Within vdW-DF3-opt2, Mo₂W₃V₃ (No. 71) (remark: doubtful: it includes the strain energy of another functional's geometry) is found to have a formation energy of -0.10 eV/atom.